Calculated properties

We ran r2SCAN on the (105) surface of Ti3Pd2 in P4/mmm and found that its work function φ is 4.02 eV.
We ran r²SCAN+rVV10 on the (31-1) surface of Ti5N2 in C2/c and found that its work function φ is 3.15 eV.
When the (102) face of U2NiC3 in Pnma is calculated with r2SCAN, the work function φ is 3.50 eV.
We ran r2SCAN on the (10-10) face of hcp Y and found that its work function φ is 3.36 eV. Experiment gives Y (hcp, P63/mmc) a work function of 3.1 eV (polycrystal).